Computed values

## a-In-Ga-O (cation ratio In:Ga = 2:1), O atom (neighbours In at 2.04 Å (which has 6 O), In at 2.09 Å (6 O), In at 2.18 Å (5 O)), sample from quench run 6, no defects, structurally rearranged to lower energy, line broadening of 1 eV, absolute energy scale set by the measured peak of ZnO
r2SCAN with a full core hole results
remark: not checked against measurements; a learned potential made the glass
O K-edge XAS peak cross-section (1st of 2 peaks): 1.21 Mb
O K-edge absorption cross section at the 2nd of 2 peaks: 0.71 Mb

## o-hafnium oxide (Pca2<sub>1</sub>), H<sub>i</sub>-Ta<sub>Hf</sub>, charge -2, C1 symmetry, local vibrational mode: the 2nd highest of 3
r²SCAN results
fraction of the mode's kinetic energy localized on the defect's H atom: 0.96
fraction of the mode's kinetic energy on one O atom 2.13 Å from the defect H atom: 0.02

## alpha-germanium, point defect Ti<sub>i</sub>, at the measured lattice, charge +2, spin 1, about C3v symmetry, nucleus: Ge with 4 Ge at 2.44 to 2.45 Å, 5.02 Å from the atom with the most spin, mean of 3 alike
PBEsol on HSE06 geometries results
remark: the isotropic part lacks core polarization
⁷³Ge isotropic HF parameter a: -8.50 MHz
anisotropic ⁷³Ge hyperfine coupling constant b (A∥ = a + 2b): -0.08 MHz

## N_O defect in a-In-Ga-Zn-O with a cation ratio of In:Ga:Zn = 2:3:1
r²SCAN results
remark: a learned potential made the glass; not checked against measurements, and a related check on crystals missed; a single hole may be bound too weakly
standard deviation over sites of the effective correlation energy U: 0.64 eV

## silicon vacancy close to the interface between a SiO<sub>2</sub> overlayer and 4H-SiC(11-20), 4H-SiC region, 2.3 Å from interface no. 1, 4 C in the site's first coordination shell
r²SCAN results
remark: one site in one model; the defect moves or rebonds away from this site; the same calculation in HSE06 missed its lab check
effective correlation energy U (negative for negative-U behavior), charge state -2: 0.47 eV

## second transition state in the aqueous cleavage of the Si-Si bond of SiH(SiH<sub>3</sub>)<sub>2</sub>-SiH<sub>3</sub> (a cluster model of silicon) by HF, 4 further explicit waters, etchant at 1 mol/L, associative path; at this point: Si-Si breaks and H transfer
B3LYP-D4/C-PCM results
distance between the central Si and the leaving Si: 3.535 Å
unsigned wavenumber of the imaginary mode: 627 cm-1

## gas-phase dissociative ionization e⁻ + MnCp(CO)(PF3) → MnCp(PF3) + CO⁺ + 2 e⁻
B2GP-PLYP-D3(BJ)//ωB97X-D3(BJ) results
remark: not checked against measurements; a ground state's spin is unsure; spin-contaminated
0 K thermochemical limit for the reaction: 15.85 eV

## ScAl (Pm-3m), freestanding 1.91-nm-thick (110)-oriented thin film, 8-atomic-layer-thick film
PBEsol on rescaled r2SCAN geometries results
remark: this method missed its lab check on elements' work functions
WF: 3.66 eV

## hydroxylated (111)-oriented MgO slab with 13.1 bridged OH groups per nm², surface O atom (bonded to H and 3 Mg, and to Zr of the adsorbate; donating an H bond to Cl; 0.2 Å above the adsorbate-free surface's top heavy atom; one of 3 alike) beside intact adsorbed ZrCl4, adsorption density 1.09 nm⁻²
r2SCAN ΔSCF on r2SCAN+rVV10 geometries results
remark: its lab check passed, but had no case like this
BE(O 1s) relative to E<sub>vac</sub> of the surface prior to adsorption (single-line experimental calibration): 534.33 eV
E<sub>B</sub>(O 1s) − E<sub>B</sub>(substrate O 1s): 2.10 eV
initial-state contribution to the substrate-referenced oxygen 1s binding-energy shift: 1.86 eV
relaxation contribution to the O 1s chemical shift with respect to the substrate peak: 0.24 eV

## hydroxylated wurtzite ZnO(0001), with 5.6 bridging OH per nm², Al atom (bonded to 3 Cl, and to 2 O of the surface) of intact adsorbed AlCl3, coverage 0.92 per nm²
r2SCAN ΔSCF on r2SCAN+rVV10 geometries results
remark: not checked against measurements; the slab has an unscreened polarization field; partly dissociated, with a bond stretched by over 18%; at best metastable, as a reacted form is lower; a bond of the surface opens
Al 2p3/2 core-level shift with respect to Al bound to 3 Cl atoms in gaseous AlCl<sub>3</sub>: -4.75 eV
Al 2p3/2 initial-state shift vs. Al bound to 3 Cl in AlCl<sub>3</sub>(g): -3.51 eV
Al 2p3/2 BE shift due to final-state effects, referenced to Al with 3 bonded Cl neighbors in AlCl<sub>3</sub> vapor: -1.24 eV

## gaseous W(CF3)Cl5, name: pentachloro(trifluoromethyl)tungsten
G0W0@ωB97X-D3(BJ)//ωB97X-D3(BJ) results
remark: not checked against measurements
binding energy of occupied level 1, counted from the highest, with levels of like energy grouped: 10.7 eV
binding energy of occupied level 2, counted from the highest, with levels of like energy grouped: 11.4 eV
binding energy of occupied level 3, counted from the highest, with levels of like energy grouped: 11.5 eV
binding energy of occupied level 4, counted from the highest, with levels of like energy grouped: 11.9 eV
binding energy of occupied level 5, counted from the highest, with levels of like energy grouped: 12.1 eV
binding energy of occupied level 6, counted from the highest, with levels of like energy grouped: 13.1 eV

## Ru(0001) with a quarter monolayer of atomic oxygen adsorbed at hcp hollows in a (2×2) arrangement, Ru atom (bonded to H and 5 C, and to O and 3 Ru of the surface) of intact adsorbed (benzene)(1,3-cyclohexadiene)ruthenium, adsorption density 0.99 nm⁻²
RPBE ΔSCF on r2SCAN+rVV10 geometries results
remark: its lab check passed, but had no case like this; partly dissociated, with a bond stretched by over 18%; at best metastable, as a reacted form is lower; less sure for a transition metal in a compound
BE(Ru 3d5/2) relative to the Fermi edge with single-line experimental calibration: 279.69 eV
E<sub>B</sub>(Ru 3d5/2) − E<sub>B</sub>(substrate Ru 3d5/2): -0.31 eV

## excess helium atom in a-Ta<sub>4</sub>N<sub>5</sub>, in one cell, at the highest saddle of the easiest endless path, with nearby atoms Ta 1.88, N 2.10, Ta 2.11, Ta 2.28 Å away, without zero-point energy
r²SCAN results
remark: not checked against measurements; for H in metallic glasses such barriers are mostly above the measured ones; a learned potential made the glass
activation energy of permeation per atom, from He gas: 4.06 eV
activation energy for diffusion Q<sub>d</sub>: 3.41 eV

## polar o-phase (Pca21) Hf<sub>0.5</sub>Zr<sub>0.5</sub>O<sub>2</sub> (001) film with 6 layers of metal ions and vacuum on both sides, polar axis c, Hf and Zr in alternate planes, with 1 × (O added as a peroxide) on each face per 26 Å² cell, faces named by its polarization as cut
LDA on r2SCAN+rVV10 geometries results
remark: not checked against measurements; the film left that phase as it relaxed, and what it became depends on the search; rough, as the bare film leaves this phase
ΔE<sub>rxn</sub> for bare film + O<sub>2</sub> → surface peroxide, per O added (negative if exothermic): -0.304 eV

## wurtzite cadmium sulfide, point defect Pd<sub>i</sub>
DD-RSH-CAM results
remark: a lower state may be missing; less sure for a partly filled d or f shell; this method missed its lab check
(2+/+) defect level above the top of the valence band: 0.61 eV
(2+/+) defect level below the bottom of the conduction band: 2.20 eV
(+/0) defect level above the top of the valence band: 1.33 eV
(+/0) defect level below the bottom of the conduction band: 1.48 eV

## zinc-blende gallium arsenide (F-43m), B<sub>Ga</sub>-As<sub>Ga</sub>, charge +1, spin 1/2, about Cs symmetry, nucleus: As with 1 As at 2.49 Å and 3 Ga at 2.49 Å, 4.15 Å from the atom with the most spin, mean of 2 alike
r2SCAN on HSE06 geometries results
quadrupole coupling constant e²qQ/h of ⁷⁵As: 137 MHz
Voronoi spin population of the atom: 0.082 electrons